DFT results

clean (110) surface of rutile-phase GeO2 following HBr adsorption to a coverage of 1.9 molecules/nm², surface unit cell of 1.07 nm²
functional: r2SCAN+rVV10
remark: from a provisional projection; sensitive to the slab's thickness
arithmetic mean of the Br-Ge ICOHP over added Br atoms bonded to 1 Ge: -5.02 eV
average covalent bond order ICOBI between Br and Ge for newly added Br bonded to 1 Ge: 0.71